Relaxed structures from a DFT study of interstitial H in amorphous In-Ge oxide (In:Ge = 5:1)

They can include metastable forms and reference structures, such as a clean host or a free molecule. Learned potentials proposed many of the starting structures, and made any amorphous part.

A periodic cell (Ge10In50O95), relaxed in r2SCAN:
155
Lattice="12.6185 0 0 0 12.6185 0 0 0 12.6185" pbc="T T T"
In 9.152 1.741 0.007
In 1.97 6.101 0.018
O 10.607 0.062 0.126
O 11.045 2.858 0.064
In 4.904 8.184 0.142
O 11.33 9.391 0.147
O 2.976 12.14 0.227
O 4.871 1.276 0.32
O 7.766 0.201 0.43
O 8.684 4.924 0.492
O 7.049 8.7 0.456
In 7.567 10.724 0.768
In 8.149 7.022 0.954
O 0.473 12.119 1.039
In 12.305 1.542 1.165
In 4.999 5.116 1.201
In 11.322 7.64 1.266
In 11.336 11.072 1.303
O 3.522 6.669 1.351
O 5.691 11.636 1.48
In 6.488 1.252 1.71
O 11.113 5.45 1.67
O 1.911 1.81 1.772
O 6.071 3.443 2.027
O 9.326 10.995 1.982
O 1.314 5.144 2.123
O 4.622 8.961 2.14
O 8.655 2.138 2.151
In 2.182 12.253 2.268
In 8.017 4.163 2.418
O 6.895 6.132 2.353
O 1.91 10.059 2.434
O 0.272 7.621 2.631
O 9.564 7.707 2.574
O 3.778 4.25 2.805
Ge 12.31 4.961 2.839
In 9.355 0.282 3.028
O 11.409 0.655 3.008
O 12.479 3.179 3.138
O 7.228 9.693 3.106
O 11.697 10.002 3.16
In 1.995 3.198 3.333
O 5.161 1.445 3.406
In 2.837 6.267 3.42
In 6.115 7.922 3.364
Ge 0.735 9.1 3.401
Ge 3.494 9.545 3.361
O 3.712 11.389 3.549
O 7.365 0.158 3.614
Ge 4.925 3.178 3.646
In 9.252 9.622 3.587
In 5.907 11.2 3.756
O 4.816 6.485 4.074
O 2.419 8.245 4.053
O 1.677 0.533 4.198
O 8.983 4.606 4.173
O 11.664 5.728 4.283
In 9.678 6.588 4.483
O 4.891 9.415 4.638
O 6.267 3.689 4.694
O 9.661 11.482 4.707
In 12.425 1.45 4.755
O 3.467 2.714 4.802
O 1.678 5.002 4.87
O 7.521 7.131 4.99
O 0.786 9.871 5.029
In 6.589 1.38 5.154
In 11.637 10.907 5.171
O 9.593 8.53 5.383
In 3.252 12.574 5.457
In 6.011 5.687 5.574
O 5.346 12.196 5.625
O 11.305 2.779 5.918
In 9.592 3.888 5.989
In 0.036 5.788 6.13
O 7.401 10.018 6.102
O 12.14 12.6 6.192
Ge 7.882 8.323 6.347
In 2.747 3.837 6.434
O 1.158 2.403 6.529
O 4.137 5.422 6.487
O 10.114 5.841 6.542
O 7.935 0.674 6.69
O 5.425 2.052 6.727
O 12.487 7.768 6.711
O 3.1 10.668 6.712
In 8.854 11.377 6.713
In 1.484 9.069 6.835
In 4.989 9.617 6.762
O 6.159 7.882 7.033
O 3.301 8.1 7.13
O 10.816 10.36 7.071
O 6.798 5.176 7.436
Ge 12.338 2.756 7.553
In 5.733 0.244 7.745
O 3.385 0.296 7.673
O 1.807 5.704 7.717
Ge 3.415 6.466 7.7
O 12.067 4.53 7.752
In 10.764 8.378 7.81
O 8.961 3.487 7.92
O 8.687 7.978 7.891
In 5.9 3.456 8.134
O 0.918 10.733 8.079
In 11.742 12.01 8.199
O 11.204 1.611 8.347
O 3.626 3.455 8.335
O 5.788 10.899 8.299
Ge 2.584 11.333 8.428
In 8.905 1.502 8.581
O 9.457 12.051 8.646
In 9.88 5.27 8.738
In 6.556 6.786 8.823
In 2.541 1.748 9.032
O 6.736 1.582 9.099
O 0.705 2.687 9.154
O 4.382 6.315 9.162
O 11.236 6.846 9.242
In 0.386 5.692 9.419
O 3.335 9.943 9.38
O 1.129 7.948 9.589
O 2.187 12.423 9.806
O 10.497 9.381 9.883
O 8.242 5.971 9.955
O 6.758 8.413 10.115
O 5.787 4.031 10.165
O 11.121 4.342 10.344
In 3.731 4.497 10.338
In 6.12 10.399 10.286
O 11.928 12.233 10.286
Ge 2.345 8.924 10.459
O 9.653 1.404 10.576
In 11.747 2.135 10.566
O 3.724 2.241 10.668
In 8.77 8.447 10.691
O 1.787 5.124 10.768
In 9.91 11.79 10.802
In 5.85 1.81 11.031
In 12.086 8.517 10.961
O 5.513 12.33 10.991
O 1.164 9.907 11.341
O 8.229 10.548 11.253
In 7.312 4.777 11.425
O 3.159 7.822 11.556
In 1.084 12.016 11.555
O 0.841 1.589 11.858
O 7.392 2.786 12.025
O 4.859 10.151 11.976
O 12.539 6.748 12.224
O 9.742 7.213 12.171
In 10.72 5.025 12.263
O 5.994 6.212 12.317
O 3.523 4.249 12.525
In 2.894 2.166 12.578
Ge 4.717 11.917 12.578
